Calculated properties

amorphous SiO2 with 4.1 OH per nm², I atom (in I2Si; bonded to Si; one of 2 alike) of the adsorbed product of the step O-H* + O-SiI3* → (O)2SiI2* + HI (earlier: SiI4 binds at O-H and loses I as HI), coverage 0.69 per nm²; HSE06 ΔSCF on r²SCAN+rVV10 geometries (remark: not checked against measurements; one small patch, and a learned potential made the glass; the surface is metastable, as it has a lower form; the product may have lower forms); core-level I 3d5/2 binding-energy shift (relative to I bonded to Si in gaseous SiI4): -0.26 eV
Ir(111), with a quarter layer of O in fcc hollows (2×2), I atom (bonded to Ti, and to 3 Ir of the surface; one of 2 alike) of intact adsorbed TiI4, coverage 0.98 per nm²; r²SCAN ΔSCF on r²SCAN+rVV10 geometries (remark: not checked against measurements; at best metastable, as a reacted form is lower; a bond of the surface opens); core-level I 3d5/2 binding-energy shift (relative to I bonded to Ti in gaseous titanium tetraiodide, after adding the adsorbate-free surface's work function): -0.73 eV; initial-state part of the I 3d5/2 shift (relative to I bonded to Ti in gaseous titanium tetraiodide, after adding the adsorbate-free surface's work function): 1.91 eV; final-state (screening) part of the I 3d5/2 shift (relative to I bonded to Ti in gaseous titanium tetraiodide, after adding the adsorbate-free surface's work function): -2.64 eV